First-principles data

Formula	Space group	Theory	Result
CoFeB2	No. 119	SCAN	magnetic moment 0.45 μB per atom
AlGa2P2As	No. 156	PET-OMat-S (machine-learned potential)	shear modulus (Hill average) 45.00 GPa; Young's modulus (Hill average) 111.7 GPa; elastic constant C11 138.8 GPa; elastic constant C12 42.47 GPa; elastic constant C13 33.27 GPa; elastic constant C33 149.9 GPa